According to r2SCAN, lithium-doped ZnTe with a dopant concentration of 10^19.5 cm⁻³, grown at 1000 °C and anion share 1 (remark: in holes, at the solubility limit) has a log10 of the doping limit in cm⁻³ of 20.51.